- alpha-quartz SiO2 (P3221), S on O's site next to Sn on Si's site, net spin 1 μB at charge +3 and 0 μB at charge +2, in a metastable form at charge +2: HISS (remark: it has rearranged away from the named sites; one charge is never the lowest (negative U); an unsure charge correction; this method missed its lab check) (+3/+2) level relative to the valence band maximum 2.23 eV, (+3/+2) level's depth below the conduction band minimum 6.74 eV
- cubic diamond (C), Mg–O defect pair (MgC–OC), charge +2, spin 1, about C3v symmetry, nucleus: Mg with 1 O at 1.77 Å and 11 C at 1.87 to 2.57 Å, part of the defect, 1.87 Å from the atom with the most spin: HSE06 (remark: the isotropic part lacks core polarization) smallest-magnitude principal value of the ²⁵Mg hyperfine tensor 13.4 MHz, ²⁵Mg principal hyperfine coupling constant of intermediate magnitude 13.4 MHz, principal value of A(²⁵Mg) with the greatest magnitude 23.9 MHz
- amorphous indium gallium zinc oxide with an atomic ratio of In:Ga:Zn = 2:1:3, O atom (bonded to 1 In and 4 Zn at 1.90 to 2.25 Å), quenched structure 4, no defects: HSE06 on r2SCAN geometries (remark: such values missed their lab check; a learned potential made the glass; the sign means little, as η is near 1) ¹⁷O quadrupolar coupling constant C_Q 1.17 MHz
- HfZrO4 (No. 7), Au-on-Hf substitution (AuHf), total magnetic moment 0 μB for q = -3 and 1 μB for q = -4: r²SCAN (remark: it has rearranged away from the named sites; one charge is never the lowest (negative U)) generalized coordinate change ΔQ, charge states -3/-4 8.72 amu^½ Å, peak atomic displacement for the -3/-4 charge-state pair 0.56 Å
- SiO2 on Si(001) (model 4), added F atom (bonded to 1 Si at 1.57 Å; 1.9 Å into the amorphous SiO2 from the interface) at a Si dangling bond (backed by three O) with added F (charge 0; 2.6 Å into the amorphous SiO2 from the interface) in a stack: HSE06 (remark: one small model of the interface) ground-state F partial charge from intrinsic atomic orbitals -0.54 e
- reaction CHC(CF3)O* + O* → CC(CF3)O* + OH* on the Ir(100) surface: rev-vdW-DF2 (remark: this method missed its lab check) activation barrier with respect to the separately adsorbed reactants 0.69 eV
- non-polar orthorhombic (Pbcn) Hf0.5Zr0.5O2 with Ge on 3.12% of the cation sites and Ce on 3.12% of the cation sites, stress-free, one quasi-random Hf15Zr15GeCeO64 cell: GGA-PBEsol (remark: not checked against measurements) total energy relative to the ferroelectric orthorhombic phase (Pca21) 71.7 meV per formula unit
- a-HfO2 functionalized with OH at 6.7 groups/nm², C atom (bonded to 3 H and C; one of 4 alike) of intact adsorbed SiH3(NiPr2), adsorbed at an areal density of 0.84/nm²: PBEsol ΔSCF on r2SCAN+rVV10 geometries (remark: not checked against measurements; one small patch, and a learned potential made the glass) C 1s CLS vs. the C site with 3 H and one C as bonded neighbors in gas-phase SiH3(NiPr2) -0.55 eV
- amorphous InGaZnO4, O atom (bonded to 2 Ga and 1 Zn; to 2 Ga and 2 Zn without the defect; 2.62 Å from the defect) at an O vacancy (charge +2; the missing O was bonded to 1 In, 1 Ga and 2 Zn; nearest metals Zn at 2.2 Å, Zn at 2.4 Å, Ga at 2.5 Å, In at 2.6 Å and Ga at 3.5 Å): r²SCAN (remark: not checked against measurements; a learned potential made the glass; without the cell's charged background, about 0.2 eV higher per unit of positive charge; with the core hole its sign may differ) initial-state contribution to the O 1s binding energy shift from the average over O atoms in the defect-free film 0.31 eV, initial-state O 1s core-level binding energy shift relative to the same atom in the defect-free structure 0.30 eV
- bilayer of a-Al2O3 on top of a-SiO2, interstitial O (charge -2; 0.4 Å into the amorphous SiO2 from the interface; nearest its centre are O at 0.0 Å, Si at 1.7 Å and Al at 1.9 Å) in a stack: PBEsol on HSE06 geometries (remark: atoms' shifts narrowly missed their lab check; one small model of the interface; includes a wider rearrangement of the stack; atoms move off their sites; a lower structure may be missing) defect-induced initial-state ΔE_B(Al 2p) for one atom at a distance of 3.3 Å from the defect center -1.59 eV, change in O 1s binding energy on introducing the defect (initial-state model, single atom, lower in value of 2 kinds of site 3.6 Å from the defect centre) -1.78 eV, initial-state O 1s core-level shift (CLS) in binding energy due to the defect for a single atom at 3.6 Å from its centre (higher in value of 2 inequivalent sites there) -1.22 eV, defect-induced initial-state ΔE_B(O 1s) for one atom at a distance of 3.7 Å from the defect center -0.64 eV
- water attack on the Si-O bond of Si(OH)3-OH, assisted by H2SO4, in aqueous solution, 3 additional explicit water molecules, 1 M preassociated etchant, associative pathway: LC-ωPBE-D3(BJ)/SMD//B3LYP-D4 (remark: this method missed its lab check; the change with temperature is unreliable) log₁₀(k_TST/s⁻¹) per bond (80 °C, [preassociated etchant] = 1 M) 1.4, log₁₀(k_TST/s⁻¹) per bond (160 °C, [preassociated etchant] = 1 M) 1.7
- Ge-I, substitutional Nb atom (NbGe), at the measured lattice, charge -1, spin 1, about Td symmetry, nucleus: Ge with 3 Ge at 2.44 Å and 1 Nb at 2.53 Å, 2.53 Å from the atom with the most spin, mean of 4 alike: HSE06 integrated spin magnetization in the atom's Voronoi volume 0.031 electrons, site-projected net spin of s character (PAW sphere) -0.010 electrons, net p-electron spin within the atom's projector augmented-wave sphere -0.022 electrons, d-orbital spin population in the atom's PAW sphere 0.013 electrons
- cubic BAs (No. 216), Si–H defect pair (Si_As–H_i), charge 0, Cs symmetry, local vibrational mode: the 5th highest of 9, mostly of atoms other than the defect's H and Si: r²SCAN (remark: may lie within the host's longitudinal optical band) kinetic energy fraction of the mode localized on a B neighbor at 2.00 Å from the defect Si 0.35, fraction of the mode's kinetic energy on a B atom 1.98 Å from the defect's Si atom (larger fraction of 2 such atoms) 0.13, lesser of the fractional contributions to the mode kinetic energy from the 2 B neighbours 1.98 Å away from the Si of the defect 0.12
- Os monomer on W(100): transition-state theory on r2SCAN+rVV10 (remark: this method missed its lab check on barriers; the slab's magnetism may be an artefact) k_hop,2 per path, second-easiest direction (T = 25 °C) 4.2e-23 s⁻¹, k_hop,2 per path, second-easiest direction (T = 100 °C) 3.9e-16 s⁻¹, k_hop,2 per path, second-easiest direction (T = 250 °C) 3.4e-08 s⁻¹, k_hop,2 per path, second-easiest direction (T = 400 °C) 0.00088 s⁻¹
- HfS2 (P-3m1) with 2.08% of the S sites occupied by Cl (6.2×10²⁰ cm⁻³), bulk layered material, ordered neutral dopants, lattice constants fixed at pristine r2SCAN+rVV10 values, SOC neglected: TASK on r2SCAN+rVV10 geometries (remark: not checked against measurements) ΔE_C on doping, lowest sublevel of the split edge -0.071 eV, spectral weight of the lowest level formed by splitting of the conduction band edge E_c 28 %, dopant-induced shift of the second-lowest CBM sublevel -0.021 eV, spectral weight of the second-lowest CBM-derived level 62 %, change in energy on doping of the third-lowest component of the split conduction band edge 0.141 eV, weight of the third-lowest level split from the CBM 10 %
- hydrogenated amorphous silicon carbide (SiC:H) with 42% H (modelled as Si40C44H60), reaction Si-C + H2S → Si-SH + H-C of one molecule with one Si-C bond, at one 1.88 Å bond picked as typical, with the attacked Si bonded to 4 C, and the leaving C to 2 H and 2 Si at angles of 107°, 108° and 111° to the bond: r2SCAN+rVV10 (remark: this method missed its lab check on reaction energies; the glass is a bond-switching model) reaction Gibbs energy at 25 °C and 1 bar partial pressure of each gas 2.36 eV, reaction Gibbs energy at 400 °C and 1 bar partial pressure of each gas 3.02 eV, reaction Gibbs energy at 900 °C and 1 bar partial pressure of each gas 3.87 eV
- hydroxylated (1-102) surface of α-Al2O3 with OH coverages of 4.1 nm⁻² (terminal) and 4.1 nm⁻² (bridging), C atom (bonded to 2 C and N) of intact adsorbed aniline, adsorbed at an areal density of 0.82/nm²: r2SCAN on r2SCAN+rVV10 geometries ground-state QTAIM charge of C 0.32 e, final-state Bader charge of C, including the core-hole charge -0.87 e, core-hole-induced increase in the adsorbate's Bader electron count (overestimates CT) 0.11
- aqueous conversion of [Zr(C2H3O3)(OH)(H2O)5]²⁺ (dodecahedral, singlet, ligand bound by 1 alcohol OH and 1 carboxyl O, protonated at coordinated alcohol O) to [Zr(C2H2O3)(H2O)6]²⁺ (dodecahedral, singlet, ligand bound by 1 alcohol O and 1 carboxyl O), balanced by liquid water; ligand, in any protonation state: glycolate: PBE0-D3(BJ)/SMD//B3LYP-D4 with no outer waters (remark: not checked against measurements) standard Gibbs free energy change at 25 °C -8.4 kJ/mol
- Ru(CH3)Cp(CO)2 adsorbed on Ru(0001) precovered with 10.1 O per nm², slab area 1.59 × 10⁻¹⁴ cm² per cell: r2SCAN+rVV10//rev-vdW-DF2 (remark: the same calculation in rev-vdW-DF2 missed its lab check on clean surfaces; it may split as it lands) change in E_ads with respect to the pristine surface (positive = less strongly bound) 1.50 eV
- layered hexagonal (held flat) AlN with Ca on 8.33% of the cation sites and Hf on 8.33% of the cation sites, clamped to the wurtzite phase's (0001) plane at -2% biaxial strain, one quasi-random Al40Ca4Hf4N48 cell: LDA (remark: not checked against measurements) energy above the wurtzite film 480.8 meV per formula unit
- the gas-phase ligand exchange SnCl4 + BBr3 → SnBrCl3 + BBr2Cl: ωB97X-D3(BJ) ΔS_r(T = 298 K, P = 1 bar) 19.0 J/(mol K), ΔZPVE from reactants to products 0.4 kJ/mol
- amorphous In-Zn-O with In:Zn = 5:1, In atom (bonded to 5 O and 1 H; to 5 O without the defect; 2.26 Å from the defect) at interstitial H (charge -1; as H on metal; nearest metals Zn at 1.7 Å, In at 1.9 Å, In at 2.3 Å, In at 3.1 Å and In at 3.4 Å): LAK on r2SCAN geometries (remark: such values missed their lab check, which had only other elements; a learned potential made the glass; usually not the lowest form at this charge) ¹¹⁵In quadrupole coupling C_Q (eQV_zz/h) 190 MHz
- metal-ferroelectric-metal stack of (111)-oriented Pca2_1 HfO2 and Pd(111) electrodes at zero bias, single-domain slab with 6 cation planes, fcc palladium strained to fit it, atomically abrupt interfaces, polarization measured from the cubic fluorite structure: LDA on r2SCAN+rVV10 geometries (remark: the same calculation in r2SCAN+rVV10 missed its lab check; includes any change in the interface's bonding) change in electron Schottky barrier height on polarization reversal (P away from minus toward the electrode) 0.17 eV
- aqueous cleavage of the Si-C bond of Si(OH)3-C6H5 (a cluster model of a low-k film, as made or after a plasma) by HF2⁻, plus 3 explicit H2O, etchant conc. 1 M, proceeding associatively: LC-ωPBE-D3(BJ)/SMD//B3LYP-D4 (remark: this method missed its lab check) Δ‡G at 25 °C (greatest increase from the reactants or any preceding local minimum) 127.2 kJ/mol, lg(k/s⁻¹) per bond from Eyring theory at 25 °C and c(etchant) = 1 mol/L -9.5